We ran HSE06 on missing oxygen atom in a low-density amorphous InGaZnO4 network of 5.24 g/cm³ (remark: a learned potential made the glass; not checked against measurements) and found that its standard deviation over samples of the long-range migration barrier from the deepest site (charge +2) is 0.23 eV.